{"compound": "Ga3LaGe", "space_group": "#63", "method": "r2SCAN", "Vzz at the La nucleus [×10²¹ V/m²]": 1.53, "electric field gradient asymmetry η at the lanthanum nucleus": 0.92, "modulus of the lanthanum nuclear quadrupole coupling e²Qq/h [MHz]": 7.63, "highest zero-field quadrupole resonance frequency of the La nuclei [MHz]": 1.48, "Vzz at the Ge nucleus [×10²¹ V/m²]": 4.61, "electric field gradient asymmetry η at the germanium nucleus": 0.79}